Calculated properties

* α-cristobalite SiO$_2$(101) surface with 4.9 single silanol groups per nm², C atom (in C8H21HfN2O2; bonded to 2 H, O and C; one of 2 alike) of the adsorbed product of the step O-Hf(NEtMe)3* + glycol → O-Hf(NEtMe)2(OCH2CH2OH)* + HNEtMe (earlier: Hf(NEtMe)4 binds at O-H and loses NEtMe as HNEtMe), coverage 0.61 per nm²: PBEsol ΔSCF on r²SCAN+rVV10 geometries (remark: not checked against measurements; the product may have lower forms) core-level C 1s binding-energy shift (relative to C bonded to 2 H, O and C in gaseous glycol) 0.03 eV